DFT results

GGA-PBEsol gives the neutral indium vacancy (site 2 of 2) in AlGaInSb3 (space group P1) (24-atom supercell, elemental reference states) (remark: doubtful) a formation energy of 2.02 eV.
PET-OMat-S (machine-learned potential) predicts that the neutral sulfur vacancy in NaCl-type gadolinium monosulfide (supercell of 32 atoms, under gadolinium-rich conditions) (remark: not the ground state) has a formation energy of 0.36 eV.
PET-OMAD-S+D3(BJ) (machine-learned potential) predicts that the (100) surface of niobium diarsenide (NbAs2) (space group C2/m) (8.2-Å-thick slab) has a specific surface energy of 2.18 J/m².
MACE-MPA-0 (machine-learned potential) gives neutral hydrogen at an interstitial site in germanium-I (32-atom supercell, elemental reference states) a formation energy of 1.16 eV.
PET-OMat-S+D3(BJ) (machine-learned potential) predicts that Bi2Sb4Te9 (space group C2/m) has an enthalpy of formation of -0.16 eV per atom.
HSE predicts that the (001) surface of caesium triiodide (CsI3) (space group Pnma) (10.5-Å-thick slab) has an electron affinity of 3.92 eV.
In experiments on MoS2 (P63/mmc), the electron affinity is 4 eV. PBE+D3(BJ) predicts that a sheet of 3R-MoS2 (space group R3m) (5 layers) (remark: doubtful) has an electron affinity of 4.22 eV.
DFT-LDA predicts that a neutral K vacancy (9-fold site) in K3P (space group P63/mmc) (24-atom cell) has a max. atomic spin moment ms of 0.080 μ_B.
PBE+D3(BJ) predicts that a 2D slab of Hf3S5Se (space group Cm) (2-layer stack) has a cleavage energy of 0.41 J/m².
PW91 gives a 2D slab of Hf2S2TeSe (remark: doubtful) an E_vac − EF of 4.91 eV.
SevenNet-l3i5 (machine-learned potential) predicts that the (11-20) surface of B3AlN4 (space group P3m1) (5.4-Å-thick slab) has a specific surface energy of -0.34 J/m².
PET-OMat-S (machine-learned potential) predicts that the (100) surface of Rh2YGe2 (space group I4/mmm) (8.2-Å-thick slab) has a specific surface energy of 1.51 J/m².